DFT results

gaseous La(NMe2)3⁻ (doublet, anion of: tris(dimethylamido)lanthanum) was studied in ωB97X-D3(BJ), where its Hirshfeld charge on La equals 0.22 e, its Hirshfeld charge on each NMe2 ligand equals -0.40 e, its Hirshfeld spin density on La equals 0.88 and its Hirshfeld spin on each dimethylamide ligand equals 0.04.